Calculated properties

At the r2SCAN+rVV10 level, KCuHfTe2S (Cmcm) shows a D<sub>calc</sub> of 6.18 g/cm^3 and a cohesive energy of 4.37 eV/atom.
At the DFT-PBEsol level, SrLaRu4As4 (C2/m) shows a D<sub>calc</sub> of 8.33 g/cm^3 and a D(E<sub>F</sub>) of 0.46 per eV per atom.
According to r2SCAN+rVV10, K<sub>2</sub>CuScCl<sub>6</sub> (P2<sub>1</sub>) (no spin) has a D<sub>calc</sub> of 2.68 g/cm^3 and a cohesive energy of 3.88 eV/atom.
At the r2SCAN+rVV10 level, Bi<sub>2</sub>C<sub>40</sub>(CO<sub>3</sub>)<sub>3</sub> (P321) shows a D<sub>calc</sub> of 3.44 g/cm^3, an E<sub>hull</sub> (compound itself excluded from the hull) of 13 meV atom⁻¹, a cohesive energy of 7.07 eV/atom and a D(E<sub>F</sub>) of 0.00 per eV per atom.
According to r2SCAN+rVV10, MgZrI<sub>4</sub> (P3m1) has a D<sub>calc</sub> of 5.34 g/cm^3, an E<sub>hull</sub> (compound itself excluded from the hull) of 46 meV atom⁻¹ and a cohesive energy of 3.36 eV/atom.
According to DFT (r2SCAN), RhPdAs (P-62m) has a D<sub>calc</sub> of 10.59 g/cm^3, an E<sub>hull</sub> (compound itself excluded from the hull) of 9 meV atom⁻¹, a cohesive energy of 4.62 eV/atom and a D(E<sub>F</sub>) of 0.24 per eV per atom.
According to r2SCAN+rVV10, KAgBr<sub>4</sub> (P2<sub>1</sub>/c) has a D<sub>calc</sub> of 4.21 g/cm^3 and a cohesive energy of 2.46 eV/atom.
At the DFT-PBE level, CaSc5Al2 (Amm2) shows a D<sub>calc</sub> of 2.88 g/cm^3, an E<sub>hull</sub> (compound itself excluded from the hull) of 97 meV atom⁻¹, a cohesive energy of 3.84 eV/atom and a D(E<sub>F</sub>) of 1.43 per eV per atom.